{"formula": "TiP-type HfAs", "sg": "P63/mmc", "case": "(11-20) surface plane, 5.6 Å thick layer", "xc": "PBEsol", "mean distance to the nearest neighbour [Å]": 2.563, "distance between the film's outermost nuclei [Å]": 4.176, "shortest distance between two atoms [Å]": 2.510}
{"formula": "trigonal AsI3", "sg": "P-31m", "case": "two-dimensional structure, 2 monolayers", "xc": "PBE+D3(BJ)", "mean distance to the nearest neighbour [Å]": 2.870, "height between the outermost atoms [Å]": 10.20, "mean spacing of the layers [Å]": 6.833}
{"formula": "TlTaS3", "sg": "Pnma", "case": "(010) surface, 5.3 Å film", "xc": "PBE", "mean distance to the nearest neighbour [Å]": 2.392, "distance between the film's outermost nuclei [Å]": 6.697, "shortest distance between two atoms [Å]": 2.193}
{"formula": "orthorhombic NaSi2N3", "sg": "Cmc21", "case": "(110) surface plane, 4.8 Å thick layer", "xc": "PBEsol", "mean distance to the nearest neighbour [Å]": 1.807, "distance between the film's outermost nuclei [Å]": 4.100, "shortest distance between two atoms [Å]": 1.658}
{"formula": "cubic PbTe", "sg": "Fm-3m", "case": "(110) surface plane, 4.5 Å thick layer", "xc": "LDA", "mean distance to the nearest neighbour [Å]": 2.982, "distance between the film's outermost nuclei [Å]": 2.349, "shortest distance between two atoms [Å]": 2.982}
{"formula": "cubic ZnO", "sg": "F-43m", "case": "(110) surface plane, 8.0 Å thick layer", "xc": "r2SCAN", "mean distance to the nearest neighbour [Å]": 1.921, "distance between the film's outermost nuclei [Å]": 6.452, "shortest distance between two atoms [Å]": 1.857}
{"formula": "InGaS2", "sg": "R3m", "case": "sheet, 2 layers", "xc": "PBE+D3(BJ)", "mean distance to the nearest neighbour [Å]": 2.447, "height between the outermost atoms [Å]": 12.86, "mean spacing of the layers [Å]": 7.918}
{"formula": "rhombohedral WSiC2", "sg": "R3m", "case": "(11-20) surface plane, 4.6 Å thick layer", "xc": "PBEsol", "mean distance to the nearest neighbour [Å]": 1.867, "distance between the film's outermost nuclei [Å]": 3.269, "shortest distance between two atoms [Å]": 1.801}
{"formula": "CrO2", "case": "thin film exposing the (100) face, roughly 9 Å in thickness, outermost O sites occupied by Se", "xc": "PBEsol", "mean distance to the nearest neighbour [Å]": 1.920, "height between the outermost atoms [Å]": 9.989, "distance from a replaced site to the nearest atom of the rest of the film [Å]": 2.411}
{"formula": "MnNi2", "sg": "I4/mmm", "case": "(110) surface, 9.3 Å film", "xc": "PBE", "mean distance to the nearest neighbour [Å]": 2.449, "distance between the film's outermost nuclei [Å]": 7.853, "shortest distance between two atoms [Å]": 2.407}
{"formula": "orthorhombic Bi2Se3", "sg": "Pnma", "case": "(001) surface plane, 11.4 Å thick layer", "xc": "PBEsol", "mean distance to the nearest neighbour [Å]": 2.731, "distance between the film's outermost nuclei [Å]": 10.58, "shortest distance between two atoms [Å]": 2.682}
{"formula": "Zn2SSe", "sg": "R3m", "case": "(11-20) surface, 5.8 Å film", "xc": "PBEsol", "mean distance to the nearest neighbour [Å]": 2.302, "distance between the film's outermost nuclei [Å]": 4.320, "shortest distance between two atoms [Å]": 2.248}